Within MVS, the (010) surface of TaRh2 [Cmmm] (6.0 Å film) is found to have an electronic density of states near the Fermi level (within about 0.2 eV) of 0.502 states/eV per atom. Within r2SCAN+D3(BJ), a 2D form of HfZrVS$_{6}$ [R3, rhombohedral] (2-layer-thick film) is found to have an electronic density of states near the Fermi level (within about 0.2 eV) of 0.356 states/eV per atom, a spin polarization ratio near the Fermi energy of 99.07 % and a maximum local spin moment of 1.164 μ_B. Rh$_{2}$ZnGe [P4/mmm, tetragonal] was studied in r2SCAN+D3(BJ)-ATM, where its electronic density of states near the Fermi level (within about 0.2 eV) equals 0.363 states/eV per atom and its ⟨v$_{F}$⟩ equals 4.777 10⁵ m/s. The (11$\bar{2}$0) face of Co$_{2}$Ni$_{7}$ [P$\bar{3}$1m, trigonal] (thickness t = 4.2 Å) was studied in HSE (remark: doubtful: the run may have ended in a false, metastable or unconverged electronic or spin state), where its electronic density of states near the Fermi level (within about 0.2 eV) equals 0.193 states/eV per atom, its spin polarization ratio near the Fermi energy equals 18.84 % and its maximum local spin moment equals 2.105 μ_B. A 2D form of 1T-PdSe$_{2}$ (4-layer-thick film) was studied in BEEF-vdW, where its electronic density of states near the Fermi level (within about 0.2 eV) equals 0.409 states/eV per atom. The (100) face of LaPd$_{6}$Te$_{2}$ [I4mm, tetragonal] (thickness t = 8.2 Å) was studied in r²SCAN, where its electronic density of states near the Fermi level (within about 0.2 eV) equals 0.554 states/eV per atom. Within mBEEF, the (100) surface of BaPtNiAl5 [Imm2] (8.2 Å film) is found to have an electronic density of states near the Fermi level (within about 0.2 eV) of 0.558 states/eV per atom. The (100) face of Ag$_{7}$In$_{3}$ [C2/m, monoclinic] (thickness t = 14.6 Å) was studied in r²SCAN (remark: doubtful), where its electronic density of states near the Fermi level (within about 0.2 eV) equals 0.340 states/eV per atom. The (010) face of Fe$_{3}$B [Pnma, orthorhombic] (thickness t = 16.3 Å) was studied in GGA-PBEsol, where its electronic density of states near the Fermi level (within about 0.2 eV) equals 0.894 states/eV per atom, its spin polarization ratio near the Fermi energy equals -5.09 % and its maximum local spin moment equals 2.469 μ_B. RhAs [Pnma, orthorhombic] was studied in DFT-LDA, where its electronic density of states near the Fermi level (within about 0.2 eV) equals 0.505 states/eV per atom. Within r²SCAN, the (101) face of Fe$_{6}$Co [I4/mmm, tetragonal] (thickness t = 8.3 Å) is found to have an electronic density of states near the Fermi level (within about 0.2 eV) of 0.547 states/eV per atom, a spin polarization ratio near the Fermi energy of -50.14 % and a maximum local spin moment of 3.243 μ_B. Within DFT-LDA, CrIr4 [I4/m] is found to have an electronic density of states near the Fermi level (within about 0.2 eV) of 0.955 states/eV per atom.